[DFT (r2SCAN)] A15 Mo3Pt, (100) surface plane, outermost layer Mo2Pt, subsurface Mo: work function = 4.90 eV
[DD-RSH-CAM] Hg4BeSe5 (I-4), Se_Hg (remark: further charges may be stable): transition level above valence band (+2/+1) = 0.24 eV, transition level below conduction band (+2/+1) = 0.53 eV, transition level above valence band (+1/0) = 0.29 eV, transition level below conduction band (+1/0) = 0.48 eV
[r2SCAN+U] Mg2FeTeO6 (P1), (001) surface plane, outermost layer Mg, subsurface 3 O and Te, from the bulk band edges: ionization potential = 4.37 eV
[DFT (r2SCAN)] YCoC2 (Amm2), (100) surface, ending in half a plane of Y over CoC2: outer atoms move out from slab middle (Y) = -0.32 Å
[r2SCAN+rVV10] In5As3S3 (Pmm2), (110) surface plane, outermost layer a half-occupied layer of In, subsurface S: surface energy = 0.67 J/m2
[r2SCAN with HSE06 band edges] K2TiO3 (potassium metatitanate) (Cmcm), O_i (remark: further charges may be stable): unpaired electrons (charge 0) = 0.00, unpaired electrons (charge -1) = 1, unpaired electrons (charge -2) = 0.00
[r2SCAN+rVV10] Ba8Sb4H2O (I4/mmm), (101) surface, ending in Ba over Sb, Ba and H, from the bulk band edges: electron affinity = 1.71 eV
[DFT (r2SCAN)] YScS3 (Pnma), (121) surface plane, outermost layer S, subsurface 2 S, S and S, from the bulk band edges: electron affinity = 4.19 eV
[r2SCAN+rVV10] (H3O)CdCl3 (Pnma), (001) surface plane, outermost layer H2Cl, subsurface O, from the bulk band edges: ionization potential = 7.50 eV
[r2SCAN+rVV10 with HSE06 band edges] ZnTe (zinc telluride) (F-43m), Mo_i: emission width at 300 K (hole capture at charge 0) = 0.24 eV
[hybrid DFT (HSE06)] GdGaO3 (gadolinium orthogallate) (Pnma), (100) surface plane, outermost layer 2 O, subsurface Gd, from the bulk band edges: ionization potential = 7.70 eV
[DFT (r2SCAN)] SrPtIn6 (P4/mmm), (100) surface plane, outermost layer PtIn2 (out of SrPtIn2), subsurface 4 In: work function = 4.17 eV